DFT results

Formula  Method  Remark  Excess energy of the grain boundary per unit area [J m⁻²]
Σ15 (5-12)[11-2] symmetric tilt grain boundary in fcc Ag  PBEsol  the same calculation in r2SCAN missed its lab check  0.647